r2SCAN predicts that the (0001) surface plane of C$_2$SiZr$_4$ (P6$_3$/mmc) has a surface energy of 1.64 J/m².